Computed values

Compound & Space group & Case & measured & Method & Remark & Result \\
\hline
Mn3Co4Al & Fmmm & - & - & r2SCAN & - & D(E) averaged from about 0.4 eV below to about 0.4 eV above EF 0.728 states/eV per atom; DOS spin polarization near EF 49.80 %; maximum local spin moment 3.085 Bohr magnetons \\
Al2Cu6CoRh3 & Cm & - & - & r2SCAN & - & D(E) averaged from about 0.4 eV below to about 0.4 eV above EF 0.433 states/eV per atom; DOS spin polarization near EF -18.46 %; maximum local spin moment 2.152 Bohr magnetons \\
NbMo2Mn6Si3 & C2/m & - & - & AM05 & - & D(E) averaged from about 0.4 eV below to about 0.4 eV above EF 0.771 states/eV per atom \\
uranium diantimonide (USb2) & P4/nmm & +1% [100] uniaxial strain & unstrained USb2 (ZrSiS type, P4/nmm): ordered moment 1.9 μB (for U) & r2SCAN & doubtful: the cells may be in different spin or electronic states, so their differences needn't come from the stated change & D(E) averaged from about 0.4 eV below to about 0.4 eV above EF 0.843 states/eV per atom; maximum local spin moment 2.161 Bohr magnetons \\
Ru2TaZrBa4O12 & R-3m & +1% biaxial strain parallel to (0001) & - & PBEsol & doubtful: the average over energy may be far from the value at the Fermi level itself, and can even change the other way & D(E) averaged from about 0.4 eV below to about 0.4 eV above EF 0.292 states/eV per atom; DOS spin polarization near EF -63.95 % \\
TiWS2Se2 & P-3m1 & +1% biaxial strain in the (0001) plane & - & LDA & - & D(E) averaged from about 0.4 eV below to about 0.4 eV above EF 0.308 states/eV per atom \\
MoW3Se4Te4 & Pm & - & - & r2SCAN+rVV10 & - & D(E) averaged from about 0.4 eV below to about 0.4 eV above EF 0.247 states/eV per atom \\
Fe7Co9 & I4/mmm & - & - & r2SCAN & - & D(E) averaged from about 0.4 eV below to about 0.4 eV above EF 1.075 states/eV per atom; DOS spin polarization near EF 15.98 %; maximum local spin moment 2.842 Bohr magnetons \\
NiTiSc & Pnma & - & - & r2SCAN & - & D(E) averaged from about 0.4 eV below to about 0.4 eV above EF 0.729 states/eV per atom; Voigt–Reuss–Hill shear modulus 43.18 GPa; VRH-averaged elastic modulus E 114.9 GPa; Poisson's ratio (Hill) 0.330; longitudinal sound speed in the polycrystalline material 5.827 km/s; transverse sound velocity vt of the polycrystalline aggregate 2.935 km/s \\
AlHfZr4N6 & C2/m & - & - & r2SCAN+SOC & - & D(E) averaged from about 0.4 eV below to about 0.4 eV above EF 0.254 states/eV per atom \\
HfMo2SnS8 & P2/m & at 4 GPa & - & r2SCAN-L & - & D(E) averaged from about 0.4 eV below to about 0.4 eV above EF 0.321 states/eV per atom \\
VSn4S6Se4 & P3m1 & - & - & rVV10 & - & D(E) averaged from about 0.4 eV below to about 0.4 eV above EF 0.280 states/eV per atom; DOS spin polarization near EF 61.46 %; maximum local spin moment 1.382 Bohr magnetons \\
W5Te8 & C2/m & +1.5% strain along [001], no Poisson relaxation & - & optB88-vdW & - & D(E) averaged from about 0.4 eV below to about 0.4 eV above EF 0.602 states/eV per atom \\
Au5Cr & C2/m & +2% strain along [001], no Poisson relaxation & - & r2SCAN & - & D(E) averaged from about 0.4 eV below to about 0.4 eV above EF 0.346 states/eV per atom; maximum local spin moment 3.915 Bohr magnetons \\
TaPtSe4 & C2/c & - & - & r2SCAN+D3(BJ) & doubtful: the cell's symmetry or starting geometry may have kept it from a lower structure & D(E) averaged from about 0.4 eV below to about 0.4 eV above EF 0.464 states/eV per atom; energy difference ΔE with respect to the P-3m1 arrangement having 0% dissimilar-atom pairs 88.99 meV atom⁻¹ \\
Cr2La3N6 & I4/mmm & ferromagnetic (100) sheets with alternating magnetization & - & r2SCAN & - & D(E) averaged from about 0.4 eV below to about 0.4 eV above EF 0.449 states/eV per atom \\